Simulation summary

According to HSE06 ΔSCF on r²SCAN+rVV10 geometries, a surface Hf atom (bonded to 6 O, and to S of the adsorbate; 1.8 Å below the adsorbate-free surface's top heavy atom) beside intact adsorbed PhSH on hydroxylated monoclinic HfO2(-111), with 2.3 terminal OH and 2.3 bridging OH per nm² (coverage 0.76 per nm²) (remark: its lab check passed, but had no case like this; less sure for a transition metal in a compound) has a XPS chemical shift of Hf 4f7/2 from the substrate component of 0.05 eV.

According to r²SCAN+rVV10, a shorted capacitor of tetragonal (P4mm) BaTiO3 (001) between Cr(001) electrodes (17 cation planes thick, ending in BaO, bcc Cr strained to fit the film, abrupt single-domain model, polarity named as it started, at the interface that the polarization points toward) (remark: not checked against measurements; the film lost most of its polarization as it relaxed) has a d_int (last cation plane of the film to first plane of the electrode) of 2.55 Å, an electrode rumpling (first atomic layer) of 0.40 Å, a net charge of the nearer electrode half by Bader partitioning, normalised to interface area of 2.10 e/nm², a mean QTAIM charge of the outermost O atoms in the film of -1.25 e and a Δz_max of the film's O beyond its outermost cations of 0.60 Å.

At the PW6B95-D3(BJ)//ωB97X-D3(BJ) level, the reactant complex of the gas-phase oxidative addition Rh(C2H4)Cp + CH3CH2I → Rh(C2H4)(C2H5)CpI (calculated as a singlet) (remark: not checked against measurements) shows a H − H(separated reactants) at 298 K of -92.7 kJ/mol.

According to PBE0-D3(BJ)//ωB97X-D3(BJ), RhCl(PF3)2 + N2H4 → Rh(NH2NH)(PF3)2 + HCl (gas-phase protonolysis) (remark: the same calculation in ωB97M-V missed its lab check on activation energies) has a H(TS) − ΣH(isolated starting reactants) at 298 K for step 1 of 2 on the singlet path of -59.4 kJ/mol.

At the r²SCAN-D4//ωB97X-D3(BJ) level, the process e⁻ + Sc(NCO)3 → Sc(NCO)2 + NCO⁻ (dissociative attachment, gas phase) (remark: not checked against measurements) shows a 0 K thermochemical limit for the reaction of 1.85 eV.

According to B2GP-PLYP-D3(BJ)//ωB97X-D3(BJ), the gas-phase dissociative ionization e⁻ + ReOCl → ReCl + O⁺ + 2 e⁻ (remark: not checked against measurements; a ground state's spin is unsure) has a 0 K thermochemical limit for the reaction of 20.48 eV.

According to r²SCAN, polar o-phase ZrO2 (Pca2_1) doped with Ca on 3.12% of cation sites, with 1.56% of the O sites vacant for charge compensation and a further 3.12% vacant uncompensated (fully relaxed, single Zr31CaO61 SQS) (remark: not checked against measurements) has a Hill average of the bulk modulus, KH of 197 GPa and a shear modulus (Voigt–Reuss–Hill average) of 94 GPa.

According to GGA-PBEsol, the Σ15 (5-12)[11-2] symmetric tilt grain boundary in fcc Au (remark: not checked against measurements) has a work of separation per unit area of 1.93 J/m².

According to r²SCAN+rVV10, the reaction O-SiH(NMe2)2* + H → O-SiH(NMe2)* + HNMe2 (ligand's removal by a hydrogen atom; following O-H* + SiH(NMe2)3 → O-SiH(NMe2)2* + HNMe2; the grafted Si is bonded to one O of the surface) on hydroxylated α-cristobalite SiO2(101) with 4.9 single silanols per nm² (A = 1.63 nm² per surface cell) (remark: not checked against measurements; the saddle covers only part of the step) has an Ea from the adsorbed state of 0.41 eV, a relative energy of the transition state (zero = separated reactants) of 0.28 eV, a reverse barrier height with respect to the products in their adsorbed state of 0.04 eV and a maximum uphill energy along the full pathway through desorption, from any state to any later one of 0.41 eV.

According to HSE, interstitial H near the interface of pseudomorphic Si on Si0.75Ge0.25(001) (1.3 Å into the Si from interface 1, bonded to 2 Si at charge +1, bonded to 1 Si at charge -1) (remark: one site in one model; a metastable level; this method missed its lab check) has a vertical CTL from q = +1 to q = 0 with respect to the Si0.75Ge0.25 VBM of 0.75 eV, a relaxation energy after the vertical transition from charge +1 to 0 of 0.05 eV, a vertical CTL from q = 0 to q = +1 with respect to the Si0.75Ge0.25 VBM of 0.65 eV, a relaxation energy after the vertical transition from charge 0 to +1 of 0.05 eV and a mass-weighted displacement ΔQ between charge states +1 and 0 of 0.9 amu^½ Å.

According to ωB97M-V//ωB97X-D3(BJ), the gas-phase reaction HfCp2Cl2 + cyclo[NHSiH2NHSiH2] → Hf(NHSiH2NHSiH2(cyclo[CHCHCHCHCH]))CpCl2 (second reactant: a molecular model of a silazane ring of two Si; surface modeled: silicon nitride) (remark: not checked against measurements; the new group bends back onto the metal, which a surface may not allow; a structure keeps a stray imaginary mode) has an enthalpy change from reactants to products at 298 K of -6.4 kJ/mol, a reaction Gibbs energy ΔrG at 100 °C and 1 bar of 57.8 kJ/mol, a reaction Gibbs energy ΔrG at 200 °C and 1 bar of 76.3 kJ/mol, a reaction Gibbs energy ΔrG at 300 °C and 1 bar of 94.8 kJ/mol and a reaction Gibbs energy ΔrG at 400 °C and 1 bar of 113.4 kJ/mol.

According to r²SCAN+rVV10, tetragonal (P42/nmc) Hf0.5Zr0.5O2 (stress-free, one quasi-random Hf16Zr16O64 cell) has a density of 8.328 g/cm³ and an ω_eff of the polar phonons of 178 cm⁻¹.

At the RPBE//rev-vdW-DF2 level, the dissociation of adsorbed CH2CHCCH into adsorbed CH2CHCC and H on Mo/N-terminated β-Mo2N(001) (remark: the program warned about an electronic state) shows an activation energy (Ea) relative to the adsorbed reactant state of 0.48 eV and a transition-state energy relative to the gas-phase reactant of -1.73 eV.

According to r²SCAN+rVV10, the reaction HBr(g) → Br(surface) + 1/2 H2(g) on initially bare Si0.5Ge0.5(100), with buckled dimers (p(2×2)), after adsorbing 9.8 Br per nm² (1.23 nm² cell) (remark: this method missed its lab check on metals; a rebuilt layer, which a real surface needn't reach; one random arrangement of the alloy) has a mean energy of reaction for building up this coverage from zero of -1.21 eV.

At the r²SCAN+rVV10 level, the surface formed by adsorbing 10.6 Cl per nm² on clean NiSi(010) (Miller indices in the Pnma cell whose shortest axis is b) (surface area of 1.13 nm² per cell) (remark: a rebuilt layer, which a real surface needn't reach; the starting surface has a lower form) shows a mean Bader charge of added Cl bonded to 1 Si of -0.75 e and a mean Cl-Si bond length for added Cl bonded to 1 Si of 2.073 Å.

At the GGA-PBEsol level, the V(110)–Cu(111) contact (bcc V, fcc Cu) (lower crystal first, 5:6 ratio of surface cells, max. strain 1.9%, 19° between close-packed directions of adjacent crystals) (remark: the same calculation in r2SCAN missed its lab check; an idealized interface) shows a W_adh, Cu on V of 3.68 J/m².

At the ωB97M-V/SMD//B3LYP-D4 with 12 explicit outer waters level, the aqueous equilibrium [TaO(OH)4(H2O)]⁻ + C2H5NO2 ⇌ [TaO(C2H4NO2)(OH)3]⁻ + 2 H2O (ligand, in any protonation state: glycinate) (remark: not checked against measurements, and ωB97M-V/SMD's mean absolute error on binding constants is 1.8 log units) shows a decadic logarithm of Keq at 25 °C of 3.8 and a standard free energy of reaction (ΔG°_r, 25 °C) of -21.6 kJ/mol.

At the scalar-relativistic CCSD(T) level, the isolated neutral Co–Cd diatomic system (lowest-energy state found, zero impact parameter, as a function of c.m. collision energy) (remark: not checked against measurements; less sure, as one determinant describes the pair poorly) shows a closest-approach distance at 30 eV of 1.378 Å.

According to rev-vdW-DF2//r²SCAN+rVV10, the reaction MoO2(acac)2 → C10H13MoO6* + H* (by C-H scission; MoO2(acac)2 = bis(acetylacetonato)dioxomolybdenum) at a full inhibitor layer of (dimethylamino)trimethylsilane (bound by SiMe3(NMe2) → SiC5H14N* + ½ H2; 2.0 per nm²) on clean Mo(110) (A = 1.54 nm² per cell) (remark: not checked against measurements; the inhibitors move aside, over an unknown barrier) has a final-state energy with products adsorbed, relative to reactants at infinite separation of -4.58 eV.

According to r²SCAN+rVV10 on r²SCAN geometries, an extra Na atom in amorphous Ta2O5 (charge +1, mean over cells) (remark: not checked against measurements; a learned potential made the glass) has a barrier for 10 Å migration out of its deepest site of 1.52 eV.

At the ωB97M-V//ωB97X-D3(BJ) level, gaseous LaF2 (name: lanthanum difluoride) shows a cation relaxation energy (E_relaxed − E_neutral geometry) of -0.18 eV.

At the HISS + transition-state theory with a kT/h prefactor level, oxygen vacancy near the a-Al2O3/a-InGa3Zn2O8 interface (0.7 Å into the amorphous Al2O3 from interface 1, total charge +2, reaction: H in the O vacancy + H on a nearby anion → the vacancy + H2) (remark: one path at one site in one model; not checked against measurements) shows a log10 of the forward rate constant (s⁻¹) from the ZPE-corrected barrier at 125 °C of 3.0, a log10 of the forward rate constant (s⁻¹) from the ZPE-corrected barrier at 400 °C of 7.3, a log10 of the ZPE-corrected reverse rate constant in s⁻¹ at 125 °C of 4.3 and a log10 of the ZPE-corrected reverse rate constant in s⁻¹ at 400 °C of 8.0.

According to RPBE//r²SCAN+rVV10, the reaction APTES → C9H22NO3Si* + H* (by C-H scission, with the H going to the surface's N; APTES = (3-aminopropyl)triethoxysilane) on pristine (100) surface of TiN (A = 1.16 nm² per cell) (remark: r2SCAN+rVV10 missed its lab check on barriers; crowded by its periodic images) has an activation barrier relative to the adsorbed state of 1.59 eV and a ΔETS (vs. separated reactants) of 2.28 eV.

According to PBEsol + Boltzmann transport with a constant mean free path, Mg3Au (space group P-3c1) (r2SCAN structure) (remark: not checked against measurements) has a three-axis-averaged transverse orbital Δρ/ρ(0) at Bℓ = 100 T nm (ℓ the mean free path) of 9.7 %, a three-axis-averaged transverse orbital Δρ/ρ(0) at Bℓ = 1000 T nm (ℓ the mean free path) of 120 %, an orbital Δρ∥/ρ0 averaged over three axes at Bℓ = 100 T·nm of 5.3 % and an orbital Δρ∥/ρ0 averaged over three axes at Bℓ = 1000 T·nm of 42 %.

According to HSE06 on r²SCAN geometries, a Ga atom (bonded to 4 O; to 5 O without the defect; 2.21 Å from the defect) at an O vacancy (charge +2; the missing O was bonded to 1 In, 2 Ga and 1 Zn; nearest metals Ga at 2.1 Å, Ga at 2.2 Å, In at 2.5 Å, Zn at 2.8 Å and Ga at 3.7 Å) in amorphous InGaZnO4 of low density (5.53 g/cm³) (remark: such values missed their lab check; a learned potential made the glass; the sign means little, as η is near 1) has a ⁷¹Ga quadrupole coupling constant (C_Q) of 14.8 MHz.

According to PBE0-D3(BJ)//ωB97X-D3(BJ), the gas-phase ion-pair formation e⁻ + PFCl2 → PCl2⁺ + F⁻ + e⁻ (remark: not checked against measurements) has a 0 K thermochemical limit for the reaction of 10.30 eV.

At the GGA-PBEsol level, the band of the Si-H stretch of SiH bonded to three C (the higher in wavenumber of 2 such; 2 modes per cell) at the reacting site before the step SiH4(g) → SiH3* + H* (at two bonded surface atoms (bare Si and bare C)) on otherwise H-saturated 4H-SiC(11-20) surface (in-plane cell area of 1.1 nm²) (remark: not checked against measurements; rough, from few k-points) shows an IR intensity per cell summed over both in-plane directions of 140 km/mol.

At the CCSD(T)//ωB97X-D3(BJ) level, the SnF2⁺ + OH⁻ channel in the electron-impact ion-pair dissociation of gas-phase SnF2(OH) (remark: not checked against measurements) shows a 0 K thermochemical limit for the reaction of 10.96 eV.

According to ωB97M-V without VV10//ωB97X-D3(BJ), gaseous ClO (name: chlorine monoxide) has a μ_tot of 1.32 D.

At the r²SCAN-D4//ωB97X-D3(BJ) level, the gas-phase dissociative ionization e⁻ + InMe2(iPr) → InMe(iPr)⁺ + CH3 + 2 e⁻ (remark: not checked against measurements) shows a 0 K thermochemical limit for the reaction of 8.11 eV.

According to r²SCAN, an H atom (neighbours In at 1.82 Å (which has 4 O), In at 2.29 Å (4 O); nearest O at 2.79 and 2.90 Å) at an O vacancy holding one H (charge +1; as H on metal; the missing O was bonded to 3 In; nearest metals In at 2.1 Å, In at 2.2 Å, In at 2.9 Å, In at 3.5 Å and Zn at 3.6 Å) in amorphous In-Zn-O with In:Zn = 1:5 (remark: such values missed their lab check, which had only other elements; a learned potential made the glass) has a ²H quadrupole coupling C_Q (eQV_zz/h) of 0.050 MHz and an asymmetry ηQ of the quadrupole coupling tensor of 0.17.

According to r²SCAN+rVV10//rev-vdW-DF2, SiHBr3 adsorbed on Si-terminated Mo3Si(110) (remark: the same calculation in rev-vdW-DF2 missed its lab check on binding energies; some starts fell apart, so it may be short-lived) has a harmonic ΔG_ads at 200 °C, 10 Pa of 0.64 eV, a harmonic ΔG_ads at 300 °C, 10 Pa of 0.89 eV and a harmonic ΔG_ads at 400 °C, 10 Pa of 1.15 eV.